Calculated properties

SnGa4S7 (010) (space group #7) by r²SCAN => surface energy 0.30 J m⁻²
Pd13Fe3 (100) (space group #38) by r²SCAN => surface energy 1.76 J m⁻²
Zr2Zn3Al (space group Pmm2), (101) surface by r²SCAN => surface energy 1.77 J m⁻²
Ga15RuGe4Sb8Te4 (310) (space group #8) by r2SCAN+rVV10 => surface energy 0.75 J m⁻²
Nb2WB2 (space group P4/mbm), (100) surface by r²SCAN => surface energy 3.76 J m⁻²
In4Ba (112) (space group #139) by r²SCAN => surface energy 0.50 J m⁻²
AgPdHf4 (001) (space group #123) by r²SCAN => surface energy 1.48 J m⁻²
Ti4V3Mn5 (space group Amm2), (013) surface by r²SCAN => surface energy 2.23 J m⁻²
BiGe3Te6 (001) (space group #11) by r2SCAN+rVV10 (remark: perhaps lowered by a distortion) => surface energy 0.31 J m⁻²
tetragonal TiCaO3 (310) (space group #140) by r²SCAN => surface energy 1.27 J m⁻²
B2 CdLa (321) by r²SCAN => surface energy 0.88 J m⁻²
N4S4O3 (100) (space group #14) by r2SCAN+rVV10 => surface energy 0.21 J m⁻²
Cu6SnGe (space group Pmm2), (021) surface by r²SCAN => surface energy 0.99 J m⁻²
Ta2Sr4O9 (0001) (space group #165) by r²SCAN => surface energy 0.61 J m⁻²
Hg2In2S (space group R-3m), (0001) surface by r2SCAN+rVV10 => surface energy 0.63 J m⁻²
CuTi3N (150) (space group #63) by r²SCAN => surface energy 2.26 J m⁻²
Mo6Fe7 (space group R-3m), (0001) surface by r²SCAN => surface energy 2.86 J m⁻²
ε-Cu3Sb (010) by PBEsol => surface energy 0.62 J m⁻²
IrIn32Hg7Se24 (001) (space group #1) by r2SCAN+rVV10 => surface energy 0.43 J m⁻²
Tl9HoTe6 (space group I4/m), (001) surface by r2SCAN+rVV10 => surface energy 0.29 J m⁻²
Chevrel-phase Mo6AgSe8 (10-11) by r²SCAN => surface energy 0.33 J m⁻²
Ni2ZnP (space group Pnma), (100) surface, no spin by r²SCAN => surface energy 1.33 J m⁻²
Ba4NaB10O18ClF2 (10-2) (space group #14) by r²SCAN => surface energy 0.57 J m⁻²
SnAlCuS4 (110) (space group #74) by r²SCAN => surface energy 0.50 J m⁻²
Ta2HfC2 (103) (space group #71) by PBEsol => surface energy 2.39 J m⁻²
Mg2Pt (space group I4/mcm), (321) surface by r²SCAN => surface energy 1.22 J m⁻²
ScBiS3 (11-26) (space group #161) by r²SCAN => surface energy 0.56 J m⁻²
Cu2YTe3 (40-1) (space group #12) by r2SCAN+rVV10 => surface energy 0.41 J m⁻²
AlSc3Si2 (113) (space group #63) by r2SCAN+rVV10 => surface energy 1.50 J m⁻²
ZnMg2S3 (310) (space group #36) by r²SCAN => surface energy 0.58 J m⁻²
CaTiMoAs3O12 (01-12) (space group #161) by r2SCAN+U => surface energy 0.62 J m⁻²
ScZr2Sb (space group P42/mmc), (110) surface by r2SCAN+rVV10 => surface energy 1.54 J m⁻²